DFT results

At the PBE level, Ru₂TaScSi₂ [Pmn2₁, No. 31] shows a lattice parameter along the a axis of 4.010 angstrom, a b-axis lattice constant of 6.304 angstrom, a c lattice constant of 7.297 angstrom, a crystallographic density D_x of 8.718 g/cm^3, an average nearest-neighbor distance of 2.535 angstrom and a minimum nearest-neighbour distance of 2.420 angstrom.
According to PBE, a neutral vacant H site (VH) in tetragonal CsHF₂ (32-atom host supercell) has a mean outward relaxation of the nearest neighbours around the defect of -0.143 angstrom and a maximum host-atom displacement Δr_max of 0.143 angstrom.
In the lab, In2Te5 (phase not stated) shows a formation enthalpy of -175.3 kJ/mol, or -0.2596 eV/atom (298.15 K). According to rev-vdW-DF2, In₂Te₅ [Cmc2₁, No. 36] has a heat of formation of -0.19 eV atom⁻¹.
According to r2SCAN, the (0 1 0) facet of NbTaAs₄ [Cm, No. 8] (6.7 Å thick film) (remark: doubtful) has a workfunction of 4.64 eV.